- HZO (Pc), substitutional S impurity at the O site (SO), at an O site coordinated by 2 Hf and 1 Zr (mean distance 2.11 Å), magnetic moment 1 μB in charge state +3 and 0 μB in charge state +2, metastable configuration in charge state +3: HSE06 (remark: one charge is never the lowest (negative U); such energies were too low in their lab check) vertical transition energy for radiative electron capture, initial charge state +3 3.82 eV
- bixbyite indium(III) oxide, H–N complex (H_i–N_O), N↑ − N↓ equivalent to 1 μB at q = +1 and 0 μB at q = 0, higher-lying local minimum at q = +1: r²SCAN (remark: one charge is never the lowest (negative U); such energies were too low in their lab check) vertical transition energy for radiative electron capture, initial charge state +1 0.68 eV
- β-Ga2O3 (C2/m), Co on Ga's site, on the Ga site with 6 O neighbours at a mean 2.00 Å, net spin 2 μB at charge 0 and 3 μB at charge -1, in a metastable form at charge 0: r²SCAN (remark: a lower electronic state was found; the host also self-traps holes; such energies were too low in their lab check) classical (Franck-Condon) emission energy for radiative hole capture at charge -1 0.85 eV, Franck-Condon photoionization energy for hole release from charge 0 2.85 eV
- monoclinic hafnia (P2_1/c), Al–Al complex (AlHf–AlHf), M_tot = 1 μ_B at q = +1, M_tot = 0 μ_B at q = 0: HISS (remark: the same atoms are lower as another defect; such values missed their lab check) vertical transition energy for radiative electron capture, initial charge state +1 3.55 eV
- wurtzite aluminum nitride, H–Ti complex (H_i–Ti_Al), N↑ − N↓ equivalent to 1 μB at q = +1 and 0 μB at q = 0, higher-lying local minimum at q = +1: DD-r2SCAN (remark: one charge is never the lowest (negative U); such values missed their lab check) vertical transition energy for radiative electron capture, initial charge state +1 3.57 eV, vertical excitation energy from the defect level to the CBM, initial charge state 0 5.96 eV, classical (Franck-Condon) emission energy for radiative hole capture at charge 0 0.69 eV, Franck-Condon photoionization energy for hole release from charge +1 3.08 eV
- 4H-SiC (P63mc), Cl on C's site next to interstitial H, on the quasi-cubic site of C, net spin 1 μB at charge +1 and 0 μB at charge 0, in a metastable form at charge 0: HISS (remark: depends on the cell's size; such values missed their lab check) vertical transition energy for radiative electron capture, initial charge state +1 0.15 eV, vertical excitation energy from the defect level to the CBM, initial charge state 0 1.16 eV, classical (Franck-Condon) emission energy for radiative hole capture at charge 0 2.52 eV, Franck-Condon photoionization energy for hole release from charge +1 3.53 eV
- wurtzite GaN (P63mc), Mg on Ga's site next to a vacancy of Ga, net spin 2 μB at charge -2 and 1 μB at charge -3: HSE06 (remark: the pair isn't bound at some charges; such energies were too low in their lab check) vertical transition energy for radiative electron capture, initial charge state -2 0.38 eV, vertical excitation energy from the defect level to the CBM, initial charge state -3 1.59 eV, classical (Franck-Condon) emission energy for radiative hole capture at charge -3 1.62 eV, Franck-Condon photoionization energy for hole release from charge -2 2.83 eV
- zircon-type hafnium silicate, substitutional Fe impurity at the Hf site (FeHf), M_tot = 6 μ_B at q = 0, M_tot = 5 μ_B at q = -1: HISS (remark: the spin is unsure; such values missed their lab check) vertical transition energy for radiative electron capture, initial charge state 0 5.43 eV, Franck-Condon photoionization energy for hole release from charge 0 2.78 eV
- α-quartz SiO2 (P3221), vacancy of O next to interstitial H, net spin 0 μB at charge +3 and 1 μB at charge +2: HSE06 (remark: one charge is never the lowest (negative U); the pair isn't bound at some charges; an unsure charge correction; such energies were too low in their lab check) vertical transition energy for radiative electron capture, initial charge state +3 2.25 eV, vertical excitation energy from the defect level to the CBM, initial charge state +2 6.70 eV, classical (Franck-Condon) emission energy for radiative hole capture at charge +2 1.12 eV, Franck-Condon photoionization energy for hole release from charge +3 5.58 eV
- monoclinic ZrO2 (P21/c), interstitial C, net spin 1 μB at charge -1 and 0 μB at charge -2, in a metastable form at charge -2: HSE06 (remark: one charge is never the lowest (negative U); the host also self-traps holes; such energies were too low in their lab check) classical (Franck-Condon) emission energy for radiative hole capture at charge -2 2.51 eV, Franck-Condon photoionization energy for hole release from charge -1 4.85 eV
- IGZO (P2/m), F–Li complex (F_i–Li_Zn), ordered cations, spin moment of 2 μB in the 0 charge state and 1 μB in the -1 charge state: HISS (remark: the same atoms are lower as another defect; such values missed their lab check) vertical transition energy for radiative electron capture, initial charge state 0 0.85 eV, vertical excitation energy from the defect level to the CBM, initial charge state -1 3.97 eV, classical (Franck-Condon) emission energy for radiative hole capture at charge -1 0.07 eV, Franck-Condon photoionization energy for hole release from charge 0 3.20 eV
- diamond cubic silicon, Li–Au complex (Li_i–Au_Si), M_tot = 2 μ_B at q = 0, M_tot = 1 μ_B at q = -1: DD-r2SCAN (remark: the spin is unsure; such values missed their lab check) vertical transition energy for radiative electron capture, initial charge state 0 0.31 eV, vertical excitation energy from the defect level to the CBM, initial charge state -1 0.52 eV, classical (Franck-Condon) emission energy for radiative hole capture at charge -1 0.63 eV, Franck-Condon photoionization energy for hole release from charge 0 0.84 eV
- β-silicon nitride (P6_3/m), vacancy–O complex (VN–ON), N sites: CN = 3 to Si, d_avg = 1.73 Å, and CN = 3 to Si, d_avg = 1.74 Å, M = 1 μB (q = -1), 0 μB (q = -2): HSE06 (remark: such energies were too low in their lab check) vertical transition energy for radiative electron capture, initial charge state -1 0.70 eV, vertical excitation energy from the defect level to the CBM, initial charge state -2 2.59 eV, classical (Franck-Condon) emission energy for radiative hole capture at charge -2 3.18 eV, Franck-Condon photoionization energy for hole release from charge -1 5.06 eV
- rutile (titanium dioxide), substitutional Au impurity at the Ti site (AuTi), m = 1 μB (q = 0) and 0 μB (q = -1), metastable geometry for q = 0 and -1: DD-r2SCAN (remark: one charge is never the lowest (negative U); depends on the cell's size; a lower state was found; such values missed their lab check) vertical transition energy for radiative electron capture, initial charge state 0 0.89 eV, vertical excitation energy from the defect level to the CBM, initial charge state -1 2.97 eV
- hexagonal lanthana (P-3m1), substitutional Co impurity at the La site (CoLa), N↑ − N↓ equivalent to 3 μB at q = -1 and 2 μB at q = -2, higher-lying local minimum at q = -1: HISS (remark: it has rearranged away from the named sites; the host also self-traps holes; such values missed their lab check) classical (Franck-Condon) emission energy for radiative hole capture at charge -2 2.98 eV, Franck-Condon photoionization energy for hole release from charge -1 5.60 eV
- magnesium oxide (Fm-3m), substitutional Hg impurity at the Mg site (HgMg), M_tot = 1 μ_B at q = -1, M_tot = 0 μ_B at q = -2: DD-r2SCAN (remark: such values missed their lab check) vertical transition energy for radiative electron capture, initial charge state -1 0.35 eV, vertical excitation energy from the defect level to the CBM, initial charge state -2 2.77 eV, classical (Franck-Condon) emission energy for radiative hole capture at charge -2 5.85 eV, Franck-Condon photoionization energy for hole release from charge -1 8.27 eV
- zinc-blende GaAs (F-43m), O on As's site next to a vacancy of Ga, net spin 2 μB at charge 0 and 1 μB at charge -1: DD-r2SCAN (remark: such values missed their lab check) vertical transition energy for radiative electron capture, initial charge state 0 0.88 eV, Franck-Condon photoionization energy for hole release from charge 0 0.47 eV
- cubic yttria, substitutional Sb impurity at the Y site (SbY), 6-fold O-coordinated Y site, mean distance 2.28 Å, total magnetic moment 0 μB for q = +2 and 1 μB for q = +1: DD-r2SCAN (remark: one charge is never the lowest (negative U); the host also self-traps holes; such values missed their lab check) classical (Franck-Condon) emission energy for radiative hole capture at charge +1 2.52 eV, Franck-Condon photoionization energy for hole release from charge +2 5.87 eV
- sapphire (aluminum oxide), vacancy–N complex (VO–NO), N↑ − N↓ equivalent to 1 μB at q = +2 and 0 μB at q = +1, higher-lying local minimum at q = +1: HISS (remark: such values missed their lab check) vertical transition energy for radiative electron capture, initial charge state +2 5.07 eV, vertical excitation energy from the defect level to the CBM, initial charge state +1 8.42 eV, classical (Franck-Condon) emission energy for radiative hole capture at charge +1 1.02 eV, Franck-Condon photoionization energy for hole release from charge +2 4.38 eV
- wurtzite ZnO (P63mc), vacancy of Zn next to interstitial H, net spin 1 μB at charge 0 and 0 μB at charge -1: DD-r2SCAN (remark: such values missed their lab check) vertical transition energy for radiative electron capture, initial charge state 0 1.19 eV, vertical excitation energy from the defect level to the CBM, initial charge state -1 2.90 eV, classical (Franck-Condon) emission energy for radiative hole capture at charge -1 0.45 eV, Franck-Condon photoionization energy for hole release from charge 0 2.16 eV
- CuAu-I ordered As2GaIn, As-on-Ga antisite defect (AsGa), M_tot = 0 μ_B at q = +2, M_tot = 1 μ_B at q = +1: HISS (remark: such values missed their lab check) vertical transition energy for radiative electron capture, initial charge state +2 0.31 eV, vertical excitation energy from the defect level to the CBM, initial charge state +1 0.69 eV, classical (Franck-Condon) emission energy for radiative hole capture at charge +1 0.25 eV, Franck-Condon photoionization energy for hole release from charge +2 0.64 eV
- diamond-cubic germanium, S–C complex (SGe–CGe), M_tot = 1 μ_B at q = +1, M_tot = 0 μ_B at q = 0: r²SCAN (remark: such energies were too low in their lab check) vertical transition energy for radiative electron capture, initial charge state +1 0.28 eV, vertical excitation energy from the defect level to the CBM, initial charge state 0 0.43 eV, Franck-Condon photoionization energy for hole release from charge +1 0.17 eV
- zinc-blende SiGe (F-43m), vacancy of Si next to interstitial H, an ordered alloy, net spin 1 μB at charge 0 and 2 μB at charge -1: DD-r2SCAN (remark: the spin is unsure; such values missed their lab check) vertical transition energy for radiative electron capture, initial charge state 0 0.56 eV, vertical excitation energy from the defect level to the CBM, initial charge state -1 0.81 eV, classical (Franck-Condon) emission energy for radiative hole capture at charge -1 0.29 eV, Franck-Condon photoionization energy for hole release from charge 0 0.54 eV